Relaxed structures from a DFT study of an ordered monolayer of the phosphonic acid C8H19O3P (R-PO(OH)2 → RPO3H* + H*, R = octyl, H* on a surface anion) on bare rutile SnO2(110)

They can include metastable forms, forms that only their symmetry keeps from distorting, and reference structures, such as a clean host or a free molecule. Many lattices were held, and may come from another functional. Learned potentials proposed many of the starting structures, and made any amorphous part.

A slab (8 C, 19 H, 35 O, 1 P and 16 Sn atoms), relaxed in rev-vdW-DF2 with the first 24 atoms held:
79
Lattice="5.2423 3.6658 0 -3.8451 5.4987 0 0 0 48" pbc="T T F"
O 0.697 4.582 1
O 3.318 6.415 1
Sn -0.614 3.666 2.164
Sn 2.007 5.498 2.164
O 0.594 1.937 2.285
O 3.216 3.77 2.285
O -1.823 5.394 2.286
O 0.799 7.226 2.286
Sn 2.619 1.833 2.57
Sn 5.24 3.666 2.57
O 0.697 4.582 3.616
O 3.318 6.415 3.616
O 2.619 1.833 4.556
O 5.24 3.666 4.556
Sn 0.696 4.582 5.634
Sn 3.317 6.415 5.634
O 0.139 2.589 5.745
O 2.76 4.421 5.745
O -1.367 4.743 5.744
O 1.254 6.576 5.744
Sn 1.308 0.917 5.898
Sn 3.93 2.749 5.898
O 2.619 1.833 7.166
O 5.24 3.666 7.166
O -1.912 2.755 7.778
O 0.687 4.571 7.78
Sn -0.614 3.662 9.138
Sn 2.011 5.497 9.085
O 0.567 1.975 9.221
O 3.186 3.813 9.168
O -1.792 5.351 9.215
O 0.831 7.179 9.159
Sn -1.219 7.334 9.244
Sn 1.392 9.156 9.244
O 0.723 4.595 10.454
O 3.293 6.399 10.461
O -1.178 7.359 11.306
O 1.356 9.119 11.303
O 0.141 2.574 12.429
O -1.366 4.748 12.406
Sn 0.69 4.584 12.536
Sn -2.532 6.403 12.53
Sn -1.927 2.768 12.563
Sn 3.921 2.763 12.693
O 2.754 4.444 12.662
O 1.252 6.576 12.672
O -3.774 5.497 13.962
O -1.25 7.256 13.964
O -1.687 2.95 14.619
O 0.494 4.383 14.569
H -0.023 0.687 14.718
H 1.99 2.082 14.717
P -0.329 3.284 15.331
O 0.509 2.009 15.52
H -1.472 4.861 16.667
H 1.058 5.32 16.813
C -0.72 4.086 16.904
H 1.675 2.872 17.453
H -1.202 3.342 17.561
C 0.526 4.709 17.564
H 3.299 4.761 17.727
C 1.484 3.683 18.177
H 0.189 5.407 18.349
H 0.1 7.95 18.443
C 2.821 4.287 18.607
H 0.378 0.633 18.78
H 0.995 3.204 19.048
C 3.773 3.246 19.195
H 2.651 5.094 19.345
H 2.416 7.491 19.466
C 5.12 3.815 19.641
H -1.192 5.716 19.986
H 3.284 2.752 20.057
C -3.041 4.587 20.238
H -0.292 0.95 20.387
C -1.731 5.164 20.773
H 1.671 7.721 21.05
H -1.061 4.375 21.151
H -1.918 5.87 21.599
